Simulation summary

At the r2SCAN+rVV10//rev-vdW-DF2 level, the reaction NbH* → Nb* + H* on Si-terminated NbSi2(10-12) (remark: this method puts whole depositions too far uphill; the surface itself rearranges) shows a reaction energy (each species adsorbed separately) of -0.39 eV.